DFT results

[PET-OMat-S (machine-learned potential)] LaAlO3 (I4/mcm), neutral Al vacancy, 40-atom cell, from the pure elements: defect formation energy = 11.55 eV